ordered YTa₀.₅Nb₀.₅O₄ (space group Immm, orthorhombic) was studied in AM05 (remark: doubtful: the cell and its end members may not have kept one structure), where its energy of mixing from YTaO4 and YNbO4 in the Cmmm structure equals -0.267 meV/atom.